Zn3NbTi2 (No. 123), (110) surface plane, 7.9 Å slab by MS0 => density of states within about 0.2 eV of the Fermi level 1.087 states/eV per atom
Sn2GaIn6 (No. 12), neutral antisite Ga on the In sublattice (Ga_{In}) (next to 9 In and 2 Sn), periodic cell with 27 atoms by r2SCAN => density of states within about 0.4 eV of the Fermi level 0.441 states/eV per atom
MgCa4 (No. 114), (001) surface plane, 7.7 Å slab by LDA (remark: doubtful: it includes the strain energy of another functional's geometry) => surface energy 0.62 J/m2
Sc4AsSe3 (I4/mmm) by HSE12 => density of states within about 0.4 eV of the Fermi level 0.325 states/eV per atom
Pd3LaS4 (No. 223), neutral antisite S on the Pd sublattice (S_{Pd}), periodic cell with 32 atoms by r2SCAN => mean outward shift of the defect site's first shell of neighbours 0.032 Å, largest shift of a host atom 0.051 Å
SnSi7C8 (R3m), P substituting for Si (site 3 of 7), 14.3% P by r2SCAN => lattice constant a 3.144 Å, lattice constant c 61.47 Å, mean distance from the doped site to its 4 nearest neighbours 1.868 Å, change in volume per atom -0.381 %
Bi2Au7CdPd8 (No. 8) by PBEsol => density of states within about 0.4 eV of the Fermi level 0.400 states/eV per atom, energy of mixing from Pd4Au4Bi and Pd4Cd4Bi in the I4/mmm structure -13.93 meV/atom
Sc3Te2S2 (P-1) by r2SCAN+rVV10 => density of states within about 0.4 eV of the Fermi level 0.326 states/eV per atom
VAgF6 (No. 12), (100) surface plane, 11.8 Å slab by HSEsol+SOC => ionization energy 8.54 eV
TiNb3Hf3C7 (No. 8), neutral C self-interstitial (C_{i}), 42-atom supercell, referenced to the pure elements by r2SCAN-L (remark: doubtful: it includes the strain energy of another functional's geometry) => defect formation energy 3.40 eV
NiWO4 (P2/c), H substituting for O (next to 1 Ni and 2 W), 12.5% H by vdW-DF-cx (remark: not the ground state) => net spin moment of the cell 3 μB, largest spin moment on one atom 1.351 μB
L21 AlCo2Ti by r2SCAN+rVV10 (remark: doubtful: the average over energy may be far from the value at the Fermi level itself, and can even change the other way) => spin polarisation near the Fermi level 85.88 %
α-cristobalite BeF2 (No. 92), (001) surface plane, 5.0 Å slab by v2-sregTM => electron affinity 2.27 eV
Sc4GeO8 (No. 12), neutral vacant Sc site (Va_{Sc}) (4-fold site), periodic cell with 26 atoms by r2SCAN (remark: doubtful) => net spin moment of the cell 1 μB, largest spin moment on one atom 0.817 μB
Pd5Ca6 (No. 12), Au substitutional on Pd (Au_{Pd}) (site 1 of 3), 1 out of 15 by r2SCAN+SOC (remark: doubtful: it includes the strain energy of another functional's geometry) => substitution energy -0.39 eV
InAg3Mg4 (No. 123), neutral vacant In site (Va_{In}), 64-atom supercell, referenced to the pure elements by PET-MAD-S 1.6 (machine-learned potential) => defect formation energy 0.56 eV